DFT results

crystal  case  theory  remark  surface energy [J/m2]
wurtzite CdTe(10-10)  16.2 Å film  DFT (PBEsol)  doubtful: it includes the strain energy of another functional's geometry  0.24